Q: What does HSE06 + SOC give for holes in Ba₂Ge₅N₈ (Pmn2₁)?
A: The absolute Seebeck coefficient S(T = 900 K) at doping level N = 1e+18 cm⁻³ is 762 uV/K, the absolute Seebeck coefficient S(T = 900 K) at doping level N = 1e+19 cm⁻³ is 563 uV/K, the absolute Seebeck coefficient S(T = 900 K) at doping level N = 1e+20 cm⁻³ is 365 uV/K and the absolute Seebeck coefficient S(T = 900 K) at doping level N = 1e+21 cm⁻³ is 164 uV/K.

Q: What does r²SCAN + SOC give for holes in Zn₃Ti₂O₇ (Cmc2₁)?
A: The absolute Seebeck coefficient S(T = 900 K) at doping level N = 1e+18 cm⁻³ is 888 uV/K, the absolute Seebeck coefficient S(T = 900 K) at doping level N = 1e+19 cm⁻³ is 690 uV/K, the absolute Seebeck coefficient S(T = 900 K) at doping level N = 1e+20 cm⁻³ is 492 uV/K and the absolute Seebeck coefficient S(T = 900 K) at doping level N = 1e+21 cm⁻³ is 297 uV/K.